[HSE06] germanium-I, monovacancy next to the fluorine interstitial (V_Ge–Fᵢ), in its lowest form at each charge (remark: a charge isn't stable at this strain): E_f(ε) − E_f(0) for charge state q = +1 with EF at the VBM, biaxial strain ε = +2% in the (001) plane, most favorable orientation = 60 meV
[HSE06] silicon-I, substitutional bismuth dopant next to a substitutional tellurium dopant (Bi_Si–Te_Si), in its lowest form at each charge (remark: a charge isn't stable at this strain): ΔEf at +2% biaxial strain in the (001) plane, lowest-energy defect orientation, q = 0 = -458 meV